Computed values

compound	case	theory	remark	result
gaseous BMeBr⁺	singlet, cation of: bromo(methyl)boron	ωB97X-D3(BJ)	-	distance between B and C 1.486 Å; distance between B and Br 1.758 Å; Br–B–C interatomic angle 180 °
gas-phase dissociative electron attachment e⁻ + Rh(thd)(CO)2 → Rh(CO)2⁻ + thd	thd: 2,2,6,6-tetramethyl-3,5-heptanedionato	PBE0-D3(BJ)//ωB97X-D3(BJ)	not checked against measurements	thermochemical threshold at 0 K 2.15 eV
a-In–Ga–Zn–O with cation ratio In:Ga:Zn = 1:4:1	Ga atom (neighbours O at 1.84, 1.85 and 1.85 Å; H at 1.54 Å; nearest metal Zn at 2.90 Å; 1.54 Å from the defect) at an O vacancy holding one H (charge -1; as H on metal; the missing O was bonded to 1 In and 2 Ga; nearest metals Ga at 1.5 Å, In at 1.6 Å, Ga at 2.3 Å, Ga at 3.3 Å and Zn at 3.6 Å)	LAK on r²SCAN geometries	such values missed their lab check; a learned potential made the glass; metals trap two of the electrons, and in HSE06 such forms are almost never as stable as charge +1	⁷¹Ga C_Q 23.6 MHz; quadrupolar asymmetry 0.88
gas-phase dissociative ionization e⁻ + AuCl(CNMe) → AuCl + CNMe⁺ + 2 e⁻	CNMe: methyl isocyanide	B2GP-PLYP-D3(BJ)//ωB97X-D3(BJ)	not checked against measurements	thermochemical threshold at 0 K 14.24 eV